Simulation summary

| Compound | Symmetry | System | Functional | Remark | Result |
|---|---|---|---|---|---|
| Zr₇Sr₂O₁₆ | R-3 | Ni interstitial defect | r2SCAN, against HSE06's band edges | - | defect's donor level, below the conduction-band bottom 2.39 eV; defect's deepest level, from the nearer band edge 2.81 eV; defect's acceptor level, above the valence-band top 4.75 eV |
| AlIr₂Er₂ | Immm | - | r2SCAN | - | volume 19.6 Å³/atom |
| Sc₂MgO₄ | Fd-3m | - | r2SCAN | - | bulk modulus 156 GPa |
| Al₃Ca₂Ge | R-3m | (0001)-oriented surface | r2SCAN | - | work function 2.88 eV |
| CaDy2Te4 | C2/m | - | r2SCAN | - | energy of formation -1.76 eV/atom |
| Pd4Ag3 | Immm | (017) surface | RPBE | on (017), next to Pd | barrier to splitting gaseous O2 in RPBE 0.07 eV; barrier to splitting adsorbed O2 in RPBE 0.53 eV; transition-state energy for splitting O2 in RPBE 0.074 eV |
| GeSiS4 | P21/c | - | r2SCAN | - | shear modulus 5 GPa; Young's modulus 13 GPa |
| MoTi₄Te₄ | I4/m | (110)-oriented surface | r2SCAN | - | work function 3.83 eV |
| Ga₂Pd₂Mg₇ | C2/m | (010)-oriented surface | r2SCAN | - | surface energy 0.98 J/m2 |
| B2 W₀.₅Mo₀.₅ | Pm-3m | (110)-oriented surface, slab: large | r2SCAN | - | adsorption energy of NH3 by r2SCAN -1.07 eV; adsorption energy of H2O less that of NH3 by r2SCAN 0.391 eV |
| NaGeN | P6₃mc | - | HSE06+D3 | - | energy of formation -0.27 eV/atom |
| SrNaBO₃ | P2₁/c | - | DD-RSH-CAM with spin-orbit coupling | - | theoretical excess of the least direct gap over the band gap by DD-RSH-CAM 0.03 eV |
| Sn₂ZnMgAs₄ | I-4 | Cl interstitial defect | the study of a defect (r2SCAN+rVV10, against HSE06's band edges) | - | defect's formation energy in mid-gap, under the growth that favours it 3.18 eV; interstitial's formation energy in mid-gap, from its element 0.53 eV |
| FeBa₂O₄ | P2₁/c | - | r2SCAN | - | elongation of the equilibrium shape 1.1; flatness of the equilibrium shape 1.11; share of the equilibrium shape on its main form of face 22 %; mean surface energy of the equilibrium shape 0.70 J/m²; formation energy of a 5 nm particle -2.346 eV per atom; sphericity of the equilibrium shape 0.92 |
| Ir₂SnO₆ | P-31m | (11-22)-oriented surface | r2SCAN+rVV10 | - | surface energy 1.75 J/m2 |
| antimonselite (Sb₂Se₃) | - | - | derived from HSE06, and from the study of doping limits (r2SCAN+rVV10, against HSE06's band edges) | - | span between the two doping limits 0.98 eV |
| AuEr₂ | Pnma | - | r2SCAN | - | shear modulus 27 GPa; Young's modulus 73 GPa |
| LiSr8 | I4/mmm | - | r2SCAN | - | net moment 0.00 μB/atom |
| SnTbO₃Cl | C2/m | - | r2SCAN | - | energy of formation -2.63 eV/atom |
| Ag2HgSiSeS3 | Pc | - | r2SCAN+rVV10 | - | net moment 0.00 μB/atom |
| IrLaCa₂ | Pnma | - | r2SCAN+rVV10 | - | shear modulus 20 GPa; Young's modulus 51 GPa |
| LiCs₂PSe₄ | Fddd | - | r2SCAN | - | net moment 0.00 μB/atom |
| NaGaO2 | Pna21 | (110) surface | r2SCAN | may be polar | surface energy 1.28 J/m2 |
| MoBi₈As₇S₂₄ | P1 | - | HSEsol | - | largest atomic moment 1.80 μB; magnetisation 0.00 T |